Computed values

* hydroxylated α-cristobalite SiO₂(101) (single silanols, 4.9 OH/nm²), C atom (in C2H6NSi; bonded to 3 H and N) of the adsorbed product of the step O-SiH(NMe2)2* → O-SiH(NMeCH2)* + HNMe2 (earlier: SiH(NMe2)3 binds at O-H and loses NMe2 as HNMe2), coverage 0.61 per nm²: r2SCAN ΔSCF on r2SCAN+rVV10 geometries (remark: not checked against measurements; the product may have lower forms) core-level C 1s binding-energy shift (relative to C bonded to 3 H and N in gaseous SiH(NMe2)3) 0.29 eV, initial-state part of the C 1s shift (relative to C bonded to 3 H and N in gaseous SiH(NMe2)3) 0.83 eV, final-state (screening) part of the C 1s shift (relative to C bonded to 3 H and N in gaseous SiH(NMe2)3) -0.54 eV
* the reaction MoO2Cl2(g) + CH3OH(g) → Mo(s) + HCHO(g) + O2(g) + 2 HCl(g): RPBE//rev-vdW-DF2 (remark: this method missed its lab check, putting depositions too far uphill) electronic reaction energy 6.55 eV, reaction free energy with each gas at 1 bar (200 °C) 5.03 eV, reaction free energy with each gas at 1 bar (300 °C) 4.78 eV, reaction free energy with each gas at 1 bar (400 °C) 4.52 eV
* overall reaction SiH₄ (g) → Si (s) + 2 H₂ (g): rev-vdW-DF2 (remark: not checked against measurements) electronic reaction energy -0.24 eV, reaction free energy with each gas at 1 bar (200 °C) -0.74 eV, reaction free energy with each gas at 1 bar (300 °C) -0.84 eV, reaction free energy with each gas at 1 bar (400 °C) -0.94 eV
* 4H-carborundum, oxygen replacing carbon, 4H polytype, hexagonal (h) C site, charge +2, no free-carrier scattering, 1e20 defects/cm³: PBEsol (partly with r2SCAN force constants) + T-matrix and Boltzmann transport (remark: the same calculation in r2SCAN missed its lab check on dopants that give free carriers) mean phonon-defect scattering rate from the mass change alone (2 THz) 0.0016 ns⁻¹, mean phonon-defect scattering rate from the mass change alone (3 THz) 0.0085 ns⁻¹, mean phonon-defect scattering rate from the mass change alone (4 THz) 0.028 ns⁻¹, mean phonon-defect scattering rate from the mass change alone (6 THz) 0.16 ns⁻¹, mean phonon-defect scattering rate from the mass change alone (8 THz) 0.93 ns⁻¹, mean phonon-defect scattering rate from the mass change alone (12 THz) 0.74 ns⁻¹
* aqueous conversion of [MoO2(C2H4NO2)(C2H5NO2)(OH)] (distorted octahedral, singlet, ligand bound by 1 amine N and 2 carboxyl O, protonated at amine N) to [MoO2(C2H4NO2)2] (octahedral, singlet, ligand bound by 2 amine N and 2 carboxyl O), balanced by liquid water; ligand, in any protonation state: glycinate: PBE0-D3(BJ)/SMD//B3LYP-D4 with no outer waters (remark: not checked against measurements) standard Gibbs energy change at 25 °C 11.4 kJ/mol
* an O vacancy near the interface of amorphous Al2O3 on amorphous In3GaZn2O8, 2.3 Å into the amorphous In3GaZn2O8 from interface 1, at a site bonded to 2 Ga + 1 Zn: r²SCAN (remark: one site in one model; a metastable level in HSE06; the glass itself may hold the carrier; not converged with the cell's size; the same calculation in HSE06 missed its lab check) transition level above valence band of amorphous In3GaZn2O8 (+1/0) 1.06 eV
* a-InGaZnO₄ at a low density of 4.75 g/cm³, O atom (bonded to 1 In and 3 Zn; 3.38 Å from the defect) at an O vacancy holding one H (charge +1; as H on metal; the missing O was bonded to 3 In; nearest metals In at 1.9 Å, In at 2.1 Å, In at 2.1 Å, Zn at 3.2 Å and Zn at 3.4 Å): r²SCAN (remark: such values missed their lab check; a learned potential made the glass) quadrupole coupling C_Q of ¹⁷O -1.07 MHz, field-gradient asymmetry η 0.73
* gas-phase ligand exchange Ti(N(CH3)2)4 + Si2H6 → TiH(N(CH3)2)3 + CH3N(CH3)SiH2SiH3: ωB97M-V//ωB97X-D3(BJ) Eckart tunneling factor at the highest transition state (100 °C) 1, Eckart tunneling factor at the highest transition state (200 °C) 1, Eckart tunneling factor at the highest transition state (300 °C) 1, Eckart tunneling factor at the highest transition state (400 °C) 1
* gas-phase dissociative electron attachment e⁻ + Sb(OMe)2 → Sb(OMe)⁻ + OCH3: B2GP-PLYP-D3(BJ)//ωB97X-D3(BJ) (remark: not checked against measurements) thermochemical threshold energy at 0 K 1.79 eV
* clean Ru(0001) surface, AlCl3 adsorbed on a full inhibitor layer of (dimethylamino)trimethylsilane (bound by SiMe3(NMe2) → SiC5H14N* + ½ H2; 1.9 per nm²), 1.57 nm² cell: transition-state theory on rev-vdW-DF2//r2SCAN+rVV10 (remark: not checked against measurements; the inhibitors move aside, over an unknown barrier; with estimated vibrations) Arrhenius activation energy of molecular desorption (250 °C) 1.19 eV, log10 of the rate constant of molecular desorption in s⁻¹ (150 °C) 2.4, log10 of the rate constant of molecular desorption in s⁻¹ (250 °C) 5.1, log10 of the rate constant of molecular desorption in s⁻¹ (350 °C) 6.9
* free-standing (110) film of 10 cation layers cut from zinc blende (F-43m) AlN, indexed on a 4.4 × 4.4 × 4.4 Å cell, 2×2 cell, with 3 H2O taken up on each face per 54 Å² cell: r2SCAN+rVV10 (remark: not checked against measurements) mean bond length of NH bound to 2 cations (at the surface) 1.85 Å, mean Bader charge of NH bound to 2 cations (at the surface) -1.54 e, mean bond length of NH bound to 3 cations (at the surface) 1.99 Å, mean Bader charge of NH bound to 3 cations (at the surface) -1.61 e, mean bond length of NH2 bound to 1 cation (at the surface) 1.80 Å, mean Bader charge of NH2 bound to 1 cation (at the surface) -0.79 e
* beta-trisilicon tetranitride [P6₃/m], tantalum interstitial, charge 0, spin 1/2, about S6 symmetry, nucleus: Si with 4 N at 1.73 to 1.74 Å, 5.76 Å from the atom with the most spin, mean of 6 alike: HSE net spin on the atom (in its Voronoi cell) 0.000 electrons